According to ωB97X-D3(BJ), gaseous MoCl3Br⁻ (quartet, anion of: bromotrichloromolybdenum) has a largest ∠Cl–Mo–Cl of 115 °.